Calculated properties

| formula | system | functional | remark | result |
|---|---|---|---|---|
| zinc blende AlN co-doped with 12.5% Sr and 12.5% Ti on the cation sites | unstressed, disorder represented by a single Al36Sr6Ti6N48 quasirandom cell | r2SCAN | not checked against measurements | cell length a 4.540 Å |
| Ca/Nb co-doped rocksalt GaN with 8.33% Ca and 4.17% Nb on the cation sites | unstressed, disorder represented by a single Ga42Ca4Nb2N48 quasirandom cell | PBEsol | not checked against measurements | cell length a 4.300 Å |
| Li/Hf co-doped rocksalt AlN with 8.33% Li and 16.7% Hf on the cation sites | unstressed, disorder represented by a single Al36Hf8Li4N48 quasirandom cell | r2SCAN | not checked against measurements | cell length a 4.175 Å |
| zinc and zirconium co-doped AlN, hexagonal BN-like polymorph with planarity enforced, 16.7% and 16.7% of cation sites respectively | in-plane cell vectors of the wurtzite phase's (0001) plane scaled by -1% biaxial strain, one special quasi-random Al32Zn8Zr8N48 cell | r2SCAN+rVV10 | not checked against measurements | cell length a 3.188 Å; c 4.713 Å |
| polar orthorhombic (Pca21) HfO2 with Gd on 12.5% of the cation sites and compensating vacancies on 3.12% of the O sites | (111) film at 0% biaxial strain, one quasi-random Hf28Gd4O62 cell | r2SCAN | not checked against measurements | cell length a 5.266 Å; b-axis length 5.087 Å; c 5.138 Å |
| layered hexagonal (held flat) AlN with Ca on 16.7% of the cation sites and Ti on 16.7% of the cation sites | clamped to the wurtzite phase's (0001) plane at +2% biaxial strain, one quasi-random Al32Ca8Ti8N48 cell | LDA | not checked against measurements | cell length a 3.294 Å; c 4.384 Å |
| layered hexagonal phase of Zn0.67Mg0.33O with indium on 12.5% of the cation sites and a compensating cation-vacancy concentration of 6.25% of those sites, constrained to stay flat | unstressed, disorder represented by a single Zn23Mg16In6O48 quasirandom cell | PBEsol | not checked against measurements | cell length a 3.497 Å; c 4.395 Å |
| ZB Al0.75Sc0.25N:Hf,C (2.08% of cations replaced by Hf, 2.08% of anions by C) | unstressed, disorder represented by a single Al35Sc12HfCN47 quasirandom cell | PBEsol | not checked against measurements | cell length a 4.510 Å |
| zinc blende Zn0.67Mg0.33O with Na on 8.33% of the cation sites and compensating vacancies on 4.17% of the O sites | stress-free, one quasi-random Zn28Mg16Na4O46 cell | LDA | not checked against measurements | cell length a 4.541 Å |
| praseodymium-doped Hf0.5Zr0.5O2 in the polar Pca2_1 phase, Pr on 12.5% of cation sites with compensating V_O on 3.12% of O sites | unstressed, disorder represented by a single Hf14Zr14Pr4O62 quasirandom cell | HSE06 | not checked against measurements | cell length a 5.303 Å; b-axis length 5.109 Å; c 5.166 Å |
| Ruddlesden-Popper Sr4Ti3O10 with 2 K for Sr and 2 Ta for Ti in 2 formula units | lowest arrangement found, stress-free, space group C2, the ideal Ruddlesden-Popper cell's axes a ≤ b | PBEsol | not checked against measurements; the Ruddlesden-Popper cell can't hold tilts that may lower it | a-axis length 3.903 Å; cell length b 3.903 Å; lattice constant c 28.725 Å; volume per formula unit 218.77 Å^3; average inter-octahedral bond angle at the shared anions 169.2 ° |
| polar orthorhombic (Pca21) HfO2 with Ba on 3.12% of the cation sites and Mo on 3.12% of the cation sites | stress-free, one quasi-random Hf30BaMoO64 cell | r2SCAN | not checked against measurements | cell length a 5.280 Å; b-axis length 5.056 Å; c 5.089 Å |